First-principles data

With r2SCAN+rVV10, we obtain for Ca<sub>2</sub>Sb in I4/mmm a dE_g/dP of -35.3 meV/GPa, a computed band-gap deformation potential dE_g/d ln V of 1.36 eV, a computed a<sub>V</sub> (lowest direct gap) of 2.09 eV and a bulk modulus of 38.5 GPa.
With r2SCAN+U+rVV10, we obtain for PbMnVCl<sub>6</sub> in P-31c an E<sub>form</sub> of -1.52 eV atom⁻¹.
Calculations on Zr<sub>5</sub>Pb<sub>3</sub>Ge in P6<sub>3</sub>/mcm with r2SCAN yield a Re ε<sub>r</sub> at 633 nm wavelength of 5.9 and an ε<sub>2</sub> at 633 nm of 21.
Calculations on SrLaPd<sub>5</sub>Ge<sub>2</sub> in P4/mmm with r2SCAN yield a first-neighbor distance r(Pd–Ge) of 2.46 Å, a first-neighbor distance r(Pd–Pd) of 3.01 Å, a first-neighbor distance r(Sr–Pd) of 3.01 Å and a first-neighbor distance r(La–Pd) of 3.25 Å.
With r2SCAN, we obtain for RhIr3Si2 in Pmc21 a density of states at the Fermi energy including spin-orbit interaction of 0.52 per eV per atom and an E<sub>coh</sub> (SOC) of 6.16 eV atom⁻¹.
Calculations on Na<sub>2</sub>Er<sub>2</sub>B<sub>2</sub>TeO<sub>10</sub> in P2<sub>1</sub>/c with r2SCAN yield an average Bader volume per Na atom of 8.7 Å3, an average Bader volume per Er atom of 12.5 Å3, an average Bader volume per B atom of 1.5 Å3, an average Bader volume per Te atom of 8.4 Å3 and an average Bader volume per O atom of 14.7 Å3.
With r2SCAN, we obtain for LiAcIr<sub>2</sub>Ga<sub>2</sub> in P-3m1 a Bader partial charge averaged over Li sites of 0.86 e, a Bader partial charge averaged over Ac sites of 1.72 e, a Bader partial charge averaged over Ir sites of -1.61 e and a Bader partial charge averaged over Ga sites of 0.32 e.
With r2SCAN, we obtain for Pd<sub>4</sub>AuBi in C2/m an elastic tensor component C<sub>44</sub> of 28.7 GPa, an elastic tensor component C<sub>55</sub> of 20.9 GPa, an elastic tensor component C<sub>66</sub> of 31.2 GPa, an elastic tensor component C<sub>15</sub> of 12.1 GPa, an elastic tensor component C<sub>25</sub> of -15.3 GPa and an elastic tensor component C<sub>35</sub> of -5.9 GPa.
With r2SCAN, we obtain for Ca<sub>2</sub>AuP in Amm2 an interband ε<sub>2</sub> at 3 eV of 11 and an interband ε<sub>2</sub> at 5 eV of 6.4.
Calculations on dicesium lithium chromicyanide in P2<sub>1</sub>/c with r2SCAN yield a hole effective mass along the b axis of 6.9 m_e and an a-axis hole mass m<sub>h</sub>,a of 7.0 m_e.
Calculations on C<sub>12</sub>H<sub>10</sub>CuN<sub>2</sub>O<sub>8</sub> in P-1 with r2SCAN+rVV10 yield a number of electrons in occupied 2p states per N atom of 3.5, an occupied N 2p band center relative to the valence band maximum of -5.09 eV, a number of electrons in occupied 1s states per H atom of 0.5, an occupied H 1s band center relative to the valence band maximum of -7.06 eV, a number of electrons in occupied 3d states per Cu atom of 9.2 and an occupied Cu 3d band center relative to the valence band maximum of -2.20 eV.
Calculations on YFe2B2C in I4/mmm with r2SCAN yield an interband ε<sub>2</sub> at 0.5 eV of 71, an interband ε<sub>2</sub> at 0.75 eV of 38, an interband ε<sub>2</sub> at 1 eV of 29, an interband ε<sub>2</sub> at 1.25 eV of 19, an interband ε<sub>2</sub> at 1.5 eV of 19 and an interband ε<sub>2</sub> at 2 eV of 20.